Computed values

* Si, Mo substitutional, charge -1, spin 1/2, about D2d symmetry, nucleus: Si with 3 Si at 2.35 to 2.36 Å and 1 Mo at 2.41 Å, 2.41 Å from the atom with the most spin, mean of 4 alike: PBEsol on HSE06 geometries net spin on the atom (in its Voronoi cell) 0.017 electrons
* 4H-CSi, Mg substitutional on Si, 4H polytype, charge 0, spin 1, on the quasi-cubic site of Si, about Cs symmetry, nucleus: C with 3 Si at 1.85 to 1.86 Å and 1 Mg at 2.15 Å, with the most spin: r²SCAN on HSE06 geometries net spin on the atom (in its Voronoi cell) 0.459 electrons